DFT results

Compound & Symmetry & System & Method & Remark & Result \\
\hline
Mg₃FeTe₄ & P-4m2 & +2.4% equibiaxial strain in (110) & DFT (LDA) & doubtful & electronic DOS in a window of about ±0.4 eV centered on the Fermi energy 0.415 states/eV per atom \\
GeS₂ & Pa-3 & - & DFT (LDA) & - & electronic DOS in a window of about ±0.4 eV centered on the Fermi energy 0.404 states/eV per atom; total-energy difference E − E_P42/nmc 247.7 meV/atom \\
AuCuSn₂ & P3m1 & - & DFT (LDA) & - & electronic DOS in a window of about ±0.4 eV centered on the Fermi energy 0.319 states/eV per atom \\
SnSTe & P3m1 & under uniaxial strain of +3% in the [0001] direction, other dimensions fixed & r2SCAN+D3(BJ) & - & electronic DOS in a window of about ±0.4 eV centered on the Fermi energy 0.268 states/eV per atom; energy relative to the unstrained structure 1.799 meV/atom; σ_uniaxial (tensile > 0) 0.679 GPa \\
rhombohedral B₁₃C₂ & - & +0.75% equibiaxial strain in (10-10) & DFT-PBE & - & electronic DOS in a window of about ±0.4 eV centered on the Fermi energy 0.211 states/eV per atom; energy relative to the unstrained structure 1.150 meV/atom; mean in-plane stress (negative in compression) 3.852 GPa \\
Zr₂TiN₃ & C2/m & -2.4% strain applied along the [010] axis & DFT-PBE & - & electronic DOS in a window of about ±0.4 eV centered on the Fermi energy 0.367 states/eV per atom; energy relative to the unstrained structure 7.690 meV/atom; σ_uniaxial (tensile > 0) -9.070 GPa \\
SnPb₅C₄Ge₂ & P3m1 & - & optB86b-vdW & - & electronic DOS in a window of about ±0.4 eV centered on the Fermi energy 0.279 states/eV per atom \\
ZnNi₂O₄ spinel & - & +3.6% equibiaxial strain in (111) & DFT-PBEsol & - & electronic DOS in a window of about ±0.4 eV centered on the Fermi energy 0.534 states/eV per atom; maximum spin magnetic moment on a single atom 0.953 μB \\
Pt₄B₃ & C2/c & - & DFT-r2SCAN & - & electronic DOS in a window of about ±0.4 eV centered on the Fermi energy 0.223 states/eV per atom \\
WMoN2 & P3m1 & +3% biaxial strain in the (0001) plane & DFT-r2SCAN & - & electronic DOS in a window of about ±0.4 eV centered on the Fermi energy 0.384 states/eV per atom; mean in-plane stress (negative in compression) 19.57 GPa \\
Sr2Hf2Pb2Bi & Cc & +4.5% shear strain between [001] and [010] & rev-vdW-DF2 & - & electronic DOS in a window of about ±0.4 eV centered on the Fermi energy 0.720 states/eV per atom \\
PtPdSi₂ & P2₁/m & - & DFT (LDA) & - & electronic DOS in a window of about ±0.4 eV centered on the Fermi energy 0.246 states/eV per atom \\
ZrTaF₆ & I4/mmm & - & r2SCAN+rVV10 & - & electronic DOS in a window of about ±0.4 eV centered on the Fermi energy 0.764 states/eV per atom; c11 135.1 GPa; c12 156.7 GPa; c13 21.31 GPa; c33 269.9 GPa; c44 -10.36 GPa \\
Nb₃ReS₄Se₄ & P3m1 & -2% equibiaxial strain in (0001) & GFN1-xTB (tight binding) & doubtful: it relaxed to a cell whose proportions differ from the given one's by over 8% & electronic DOS in a window of about ±0.4 eV centered on the Fermi energy 0.943 states/eV per atom; energy relative to the unstrained structure 3.713 meV/atom; mean in-plane stress (negative in compression) -2.072 GPa \\
SbGa3Al2N6 & P3m1 & - & DFT-PBE & - & electronic DOS in a window of about ±0.4 eV centered on the Fermi energy 0.221 states/eV per atom \\
CdCuSSe & R3m & on the lattice of CdMnSSe & PW91 & - & electronic DOS in a window of about ±0.4 eV centered on the Fermi energy 0.594 states/eV per atom \\
NbCo & Pm-3m & +1% strain applied along the [111] axis & DFT-PBEsol & - & electronic DOS in a window of about ±0.4 eV centered on the Fermi energy 1.145 states/eV per atom; maximum spin magnetic moment on a single atom 1.127 μB; energy relative to the unstrained structure 0.555 meV/atom; σ_uniaxial (tensile > 0) 1.426 GPa \\
Ti₃NbO₈ & P2/m & +3% equibiaxial strain in (100) & r2SCAN+SOC & doubtful & electronic DOS in a window of about ±0.4 eV centered on the Fermi energy 0.386 states/eV per atom \\
Co₇PtPd₆ & P4/mmm & at a pressure of 8 GPa & vdW-DF2 & - & electronic DOS in a window of about ±0.4 eV centered on the Fermi energy 1.142 states/eV per atom; near-EF spin polarization -73.77 %; maximum spin magnetic moment on a single atom 1.804 μB \\
TaNbC₂ & P-6 & (0001) in-plane biaxial strain of +3%, no out-of-plane cell relaxation & DFT (LDA) & - & electronic DOS in a window of about ±0.4 eV centered on the Fermi energy 0.550 states/eV per atom; energy relative to the unstrained structure 32.76 meV/atom; mean in-plane stress (negative in compression) 14.23 GPa \\
Ta₂VSi₃C₆ & P3m1 & - & DFT-PBE & - & electronic DOS in a window of about ±0.4 eV centered on the Fermi energy 0.396 states/eV per atom \\
SnSi5C4Ge2 & P3m1 & +1% biaxial strain in the (10-10) plane & DFT (LDA) & - & electronic DOS in a window of about ±0.4 eV centered on the Fermi energy 0.165 states/eV per atom \\
Hf₃SiNb₂N₆ & P-3m1 & +1.5% strain applied along the [11-20] axis & DFT-PBEsol & - & electronic DOS in a window of about ±0.4 eV centered on the Fermi energy 0.334 states/eV per atom; energy relative to the unstrained structure 1.939 meV/atom; σ_uniaxial (tensile > 0) 3.720 GPa \\
HfZrNi₂Al₂ & P-62m & - & WC & - & electronic DOS in a window of about ±0.4 eV centered on the Fermi energy 0.516 states/eV per atom \\